DFT results

Ru at the symmetric Σ3 (111)[1-10] tilt GB in body-centered cubic Mo, substituting for Mo, 1.45 solute atoms per nm² by r2SCAN + Landauer transport (remark: this method missed its lab check on pure metals' clean boundaries; may not be converged) => excess specific resistance relative to the clean boundary 0.073 fΩ m², resistance-area product 0.859 fΩ m², mean electron reflection probability 51.0 %, G/A (Landauer) 0.5931 ×10¹⁵ S/m²
aqueous cleavage of the Si-H bond of Si(SiH3)3-H (a cluster model of silicon) by HF with HCl, 3 further explicit waters, etchant at 1 mol/L, its parts already together, direct path with no adduct by r2SCAN-D4/SMD//B3LYP-D4 (remark: this method missed its lab check; the change with temperature is unreliable) => lg(k/s⁻¹) per bond from Eyring theory at 80 °C and c(preassociated etchant) = 1 mol/L -3.3
rhodium (211) surface with adsorbed SiCl, 1.07 nm² cell by optB88-vdW//rev-vdW-DF2 (remark: the surface itself rearranges; at best metastable in rev-vdW-DF2; a forced packing, past saturation) => ΔE_f per adsorbate at θ = 13.1 nm⁻² (ref. SiH4(g), HCl(g), H2(g)) -1.83 eV
amorphous Si3N4 with 4.3 F and 4.3 NH per nm², etch step (*N)3SiF + CHF3(g) → (*N)2SiF2 + *N(CHF2) (CHF3 breaking the Si-N back bond), at the Si that starts bonded to F at 1.58, N at 1.73, N at 1.77 and N at 1.80 Å, whose 1.73 Å bond breaks, 1.16 nm² cell by r2SCAN+rVV10 (remark: one patch of a glass that a learned potential made; one site of one small amorphous model; the surface is metastable, as it has a lower form) => Si-F distance at the transition state (a bond that the reaction forms) 1.67 Å, N-C distance at the transition state (a bond that the reaction forms) 2.67 Å, fluorine–carbon separation in the transition state for the bond that breaks 2.22 Å, silicon–nitrogen separation in the transition state for the bond that breaks 1.97 Å, lower-bound value of the transition structure's imaginary frequency 251 cm⁻¹
Ru(0001)-p(2×2)-O (θ = 1/4, hcp sites), F atom (in a molecule with no bond to the surface; bonded to Cl; F-Cl 1.67 Å) of intact adsorbed ClF3, coverage 0.99 per nm² by PBEsol ΔSCF on r2SCAN+rVV10 geometries (remark: its lab check passed, but had no case like this; partly dissociated, with a bond stretched by over 18%; at best metastable, as a reacted form is lower; a charge-transfer final state, so the main line may lie higher) => F 1s XPS peak position on a Fermi-referenced binding-energy scale calibrated with one measured line 683.69 eV
gaseous AlH3, name: aluminium trihydride by ωB97X-D3(BJ) => charge on the Al atom from Hirshfeld population analysis (HPA) 0.49 e, Hirshfeld partial charge on each hydrogen atom -0.16 e
gas-phase EI fragmentation NiOBr + e⁻ → [NiO]⁺ + Br + 2e⁻ by r2SCAN-D4//ωB97X-D3(BJ) (remark: not checked against measurements) => 0 K thermochemical threshold energy 12.50 eV
SiO2(101) surface (α-cristobalite) bearing 4.9 OH/nm² as single silanols, reaction O-GaEt2* + H2O + H2O → O-GaEt(OH)* + C2H6 + H2O (co-reactant's ligand exchange; following O-H* + GaEt3 → O-GaEt2* + C2H6; the grafted Ga is bonded to one O and one OH of the surface), 1.63 nm² cell by ωB97M-V//r2SCAN+rVV10 (remark: not checked against measurements) => co-adsorption energy of both molecules before reaction, negative if bound -1.40 eV, ΔE_rxn from the separated reactants to the separated products -0.57 eV, E(separated products, best site found) − E(separated reactants) -1.09 eV, ΔE_rxn from the separated reactants to the adsorbed products, prior to desorption -1.02 eV, combined desorption energy of both gas-phase products 0.45 eV
the gas-phase reaction MoOCl4 + SiH3OH → MoO(OSiH3)Cl3 + HCl, second reactant: a molecular model of a lone silanol, in its smallest model; surface modeled: silica by ωB97M-V//ωB97X-D3(BJ) (remark: not checked against measurements) => enthalpy of the singlet transition state relative to the separated reactants at 298 K 12.1 kJ/mol
clean α-Al2O3(0001) surface, C atom (in C4H12NSi; bonded to 2 H, N and C; one of 2 alike) of reacted SiH3(NEt2) (split into C4H12NSi (on Al and O) and H (on Al)), coverage 0.73 per nm² by HSE06 ΔSCF on r2SCAN+rVV10 geometries (remark: not checked against measurements; other products may be lower) => core-level C 1s binding-energy shift (relative to C bonded to 2 H, N and C in gaseous SiH3(NEt2)) -0.30 eV
low-density non-crystalline InGaZnO4 (mass density 5.53 g/cm³), O atom (neighbours Ga at 1.85 Å (which has 4 O), Zn at 1.96 Å (4 O), In at 2.18 Å (5 O), Ga at 2.34 Å (4 O); 2.41 Å from the defect) at an O vacancy holding one H (charge +1; as H on metal; the missing O was bonded to 1 In, 1 Ga and 2 Zn; nearest metals Ga at 1.9 Å, Zn at 2.0 Å, In at 2.3 Å, Zn at 2.6 Å and Ga at 3.5 Å) by HSE06 on r2SCAN geometries (remark: such values missed their lab check; a learned potential made the glass) => ¹⁷O QCC (C_Q) -3.43 MHz, asymmetry η_Q of the quadrupole coupling tensor 0.44
wurtzite GaN, Ru replacing Ga, net spin 0 μB at charge +1 and 1 μB at charge 0 by r2SCAN meta-GGA => total mass-weighted distortion ΔQ (+1/0) 1.51 amu^½ Å, maximum displacement of any atom between the q = +1 and q = 0 geometries 0.14 Å
third intermediate in the aqueous cleavage of the Si-N bond of Si(OH)3-N(SiH3)2 (a cluster model of silicon nitride) by two HF, 3 further explicit waters, etchant at 1 mol/L, its parts already together, associative path; at this point: adduct by B3LYP-D4/C-PCM => length of the Si–N bond to the leaving group 1.992 Å, new Si–F bond length 1.632 Å, angle θ between the newly formed bond and the bond to the leaving group (LG) 88 deg
B4 ZnO, Zn vacancy defect, charge 0, spin 1, about Cs symmetry, nucleus: Zn with 4 O at 1.93 to 2.01 Å, 2.01 Å from the atom with the most spin, mean of 2 alike by PBEsol on HSE06 geometries => quadrupole coupling constant of ⁶⁷Zn 8.57 MHz, Voronoi spin population of the atom 0.018 electrons
Ti-doped polar orthorhombic Hf0.5Zr0.5O2 (Pca2₁) with Ti on 25% of cation sites, stress-free, one quasi-random Hf12Zr12Ti8O64 cell by DFT-LDA => ⟨ε^S⟩, static relative permittivity 30.2, static dielectric constant along the long a axis at fixed strain 26.7, static dielectric constant along b at fixed strain 34.7, static k value along the polar c axis at fixed strain 29.4
a-HfO2 with an OH site density of 6.7 sites/nm², (tert-butyl)phosphine adsorbed, 1.19 nm² cell, gas at 10 Pa by transition-state theory on optB88-vdW//r2SCAN+rVV10 (remark: not checked against measurements; one patch of a glass that a learned potential made) => log₁₀ of the equilibrium fractional surface coverage of the undissociated molecule at 250 °C, reactions excluded -3.3
amorphous In-Ga-Zn-O (In:Ga:Zn = 5:1:3), In atom (bonded to 5 O; 3.58 Å from the defect) at interstitial H (charge +1; as a hydroxyl; nearest metals In at 2.5 Å, In at 2.5 Å, In at 3.0 Å, In at 3.0 Å and In at 3.0 Å) by LAK on r2SCAN geometries (remark: such values missed their lab check, which had only other elements; a learned potential made the glass) => quadrupole coupling constant C_Q of ¹¹⁵In 236 MHz
parallel-plate capacitor of wurtzite-type Al0.67Sc0.33N(0001) with both Al(111) plates grounded, 8 cation planes thick, ordered alloy with zigzag chains of the rarer cation, fcc Al strained to fit the film, abrupt single-domain model, with 1/3 H added for each outermost cation at its top interface, polarized toward the top interface by PBEsol with a finer k-mesh on r2SCAN+rVV10 geometries (remark: not checked against measurements; an electrode reconstructed; an electrode reconstructed in the reference capacitor; includes any change in the interface's reconstruction) => energy change from the stoichiometric interface (relative to H2 at 0 K, uncorrected) 0.05 eV per H added
substitutional Sn on the Ti site in amorphous Ti42Si8N50, mean over sites by RPBE on r2SCAN geometries (remark: not checked against measurements; a learned potential made the glass) => substitutional energy with respect to bulk tin and bulk titanium 4.22 eV
zinc-blende ZnSe [F-43m, cubic], As replacing Se, with the pure elements as reservoirs by rev-vdW-DF2 with HSE06 band edges (remark: not checked against measurements) => formation energy with the Fermi level at midgap 1.64 eV, lowest-formation-energy charge state at midgap -1 e
an isolated pair of neutral Kr and Rb atoms, lowest electronic state found, relative to the separate atoms by scalar-relativistic LDA (remark: not checked against measurements) => interaction energy at a separation of 3.5 Å -0.028 eV, interaction energy at a separation of 3.75 Å -0.041 eV
Rh2Si [Pnma], (011) surface, outer planes as cut: Rh2/Si2/Si2/Rh2 at depths of 0.0/0.1/1.1/1.3 Å, axes: 5.5 × 3.9 × 7.4 Å by optB88-vdW//rev-vdW-DF2 (remark: not checked against measurements) => vacuum work function 4.65 eV
Si(100) 2×1 with both atoms of every dimer bearing one H, etch step (*Si)2(*SiH)GeH + F2(g) → (*Si)(*SiH)GeHF + *SiF (F2 breaking the Ge-Si back bond; Ge in place of the reacting Si atom), 1.18 nm² cell by RPBE//r2SCAN+rVV10 (remark: not checked against measurements) => product energy with respect to the separated reactants -5.26 eV
regular Si-Si bond with added H near the interface of nitrided SiO2 on Si(001), 1.2 Å into the Si from interface 1 by HSE06 hybrid DFT (remark: one site in one model; not checked against measurements) => binding energy referenced to a single H atom in vacuum (p-type limit with E_F at the Si VBM, positive for exothermic binding) 2.29 eV, binding energy relative to an isolated H atom with the Fermi level at Si midgap (positive = bound) 1.73 eV, energy required to remove H as a free atom with E_F at the bottom of the Si conduction band 1.76 eV